DFT results

Task: estimate the BEEF-vdW result for Rh3Cu (I4/mmm).
Answer: density of states N(E) averaged over approximately E_F ± 0.4 eV 1.226 states/eV per atom

Q: What does hybrid DFT (HSE06) give for calcium palladium silver arsenide (Ca2Pd3AgAs4) (P-4m2)?
A: The density of states N(E) averaged over approximately E_F ± 0.4 eV is 0.290 states/eV per atom.

Task: estimate the N12-SX result for the (11-20) face of FrPbCO3F (P-6m2) (8.1 Å thin film).
Answer: electron affinity χ 1.51 eV

Q: What does hybrid DFT (HSE06) give for the (110) face of Pt-Sn compound Pt3Sn2 (Pnma) (8.9 Å thin film) (remark: doubtful: it includes the strain energy of another functional's geometry)?
A: The surface energy per unit area is 1.20 J/m2.

Task: estimate the hybrid DFT (HSE06) result for the (001) face of In (indium) (P4132) (4.0 Å thin film) (remark: doubtful: it includes the strain energy of another functional's geometry).
Answer: surface energy per unit area 0.43 J/m2
Measurements on In (I4/mmm) find a mean surface energy of 0.63 J/m² (generally measured just below the melting point).

Q: What does DFT (r2SCAN) give for Hf4ZrCo5 (P4/mmm) (remark: doubtful)?
A: The elastic-constant Debye temperature T_D is 348.4 K.

Task: estimate the hybrid DFT (HSE06) result for the (010) surface of Au3In2Sn (P21/m) (5.8 Å film).
Answer: calculated E_gap 0.00 eV

Task: estimate the hybrid DFT (HSE06) result for the (110) surface of LaOH (F-43m) (6.0 Å film).
Answer: extent of the slab's atomic coordinates along the surface normal 4.553 Å and shortest nearest-neighbor distance 2.308 Å